According to r²SCAN, Sr2PdPt [P21/m] has a calculated Eg (with SOC) of 0.00 eV. At the r2SCAN+rVV10 level, hexagonal SrPdSb [#194] shows a calculated Eg (with SOC) of 0.00 eV.